DFT results

[DFT (r2SCAN)] (100) Y₄ZnGa₃ surface in Imm2, orthorhombic, 7.9 Å slab: surface energy = 1.25 J/m²
[CHGNet 0.3.0 (machine-learned potential)] CsCo2S2 in I4/mmm, (101) surface, 3.6 Å film: surface energy = 0.34 J/m²
[r2SCAN+D3(BJ)-ATM] (100) KAg₂VO₄ surface in I4̄2m, tetragonal, 11.6 Å slab: surface energy = 0.54 J/m²
[PET-MAD-S 1.6 (machine-learned potential)] La4InGa3 in R-3m, (11-20) surface, 10.6 Å film (remark: doubtful: the cells may differ in a second way, such as a distortion that only some of them made, so their differences needn't come from the stated change): surface energy = 0.85 J/m²
[DFT-PBEsol] RhPd5 in P4/mmm, (110) surface, 7.7 Å film: surface energy = 2.06 J/m²
[DFT-PBEsol] (112̄0) V₃WAl₂C₂ surface in P3m1, trigonal, 7.3 Å slab: surface energy = 3.11 J/m²
[r2SCAN+SOC] (112̄0) ZrNbW₂N₄ surface in P6̄m2, hexagonal, 5.9 Å slab (remark: doubtful: it includes the strain energy of another functional's geometry): surface energy = 2.09 J/m²
[PET-OMat-S (machine-learned potential)] Ni6Zn2C in Fm-3m, (111) surface, 12.5 Å film: surface energy = 1.76 J/m²